First-principles data

At the DFT-HSE06 level, C on Si's site near the interface of SiO2 on the polar faces of 4H-SiC (model 3) (3.2 Å into the 4H-SiC from interface 1, the Si face, (0001), of 4H-SiC against SiO2, at a site bonded to 4 C) (remark: one site in one model; this method missed its lab check) shows an isotropic part of the C$\bar{1}$3 hyperfine tensor on the atom with the most spin, charge state +1 of 62.9 MHz.